First-principles data

Within r2SCAN, a sheet of In₂Sb₂TeSe₅ (remark: doubtful: it includes the strain energy of another functional's geometry) is found to have a mixing enthalpy ΔH_mix with respect to InSbTe₃ and InSbSe₃ in the same 2D structure of 23.13 meV atom⁻¹.